Simulation summary

| compound | symmetry | case | functional | remark | result |
|---|---|---|---|---|---|
| CuMoTiZr | F-43m | Hf-for-Ti substitution, on 1 of 8 sublattice sites | optB88-vdW | - | average DOS within approximately ±0.4 eV of the Fermi level 0.769 states/eV per atom |
| BaCu2Si | P6_3/mmc | (10-10) slab, 10.7 Å slab | LDA | doubtful: it includes the strain energy of another functional's geometry | γ_surf 1.47 J m⁻² |